We ran r²SCAN on HSE06 geometries on the Sc_Si-Be_Si associate in 4H-silicon carbide (4H polytype, charge -2, spin 1/2, on the hexagonal site of Si and the quasi-cubic site of Si, about Cs symmetry, nucleus: C with 3 Si at 1.84 Å and 1 Be at 1.87 Å, 2.93 Å from the atom with the most spin, mean of 2 alike) (remark: in a test radical the isotropic part was over 25% off the all-electron value) and found that its isotropic ¹³C hyperfine coupling constant is 16.1 MHz and its anisotropic ¹³C HFC A_aniso (A∥ = A_iso + 2A_aniso) is 3.92 MHz.
When Co on C's site in C (Fd-3m) (charge -1, spin 1, about C3v symmetry, nucleus: C with 4 C at 1.54 to 1.56 Å, 2.94 Å from the atom with the most spin, mean of 3 alike) is calculated with PBEsol on HSE06 geometries, the isotropic ¹³C hyperfine coupling constant is 5.10 MHz, the anisotropic ¹³C HFC A_aniso (A∥ = A_iso + 2A_aniso) is 0.40 MHz and the spin density integrated over the atom's Voronoi cell is 0.012 electrons.